Simulation summary

HSE06@PBE run on ordered Hf0.25Zr0.75O2 (#1), +1.5% biaxial strain in the (001) plane finished: calculated band gap E_g = 5.75 eV
DFT-HSE06 run on Sc4ZrN5 (#87), +1% biaxial strain in the (100) plane finished: volume per atom = 11.6 Å3/atom
DFT-r2SCAN run on IrNiSi (#129), at 6 GPa finished: density of states N(E) averaged over approximately E_F ± 0.2 eV = 0.742 states/eV per atom
PET-OMAD-S (machine-learned potential) run on Ga4Al3P4As3 (#160) finished: lowest ω_opt(Γ) (< 0 if imaginary) = 37.74 1/cm